First-principles data

1. Ag diffusion along the Cu(111)/Al-terminated α-Al2O3(0001) coincidence interface, matched at 13:4 surface cells, rotated by 13.9°, Al2O3 strained by -4.2% and -4.2%: RPBE (remark: the same calculation in r2SCAN missed its lab check; an idealized interface; metastable, as the host can rebuild around the defect; the cell's two interfaces act on each other across the thin layer) energy of interstitial or interstitialcy Ag above the most favourable Ag configuration there 0.70 eV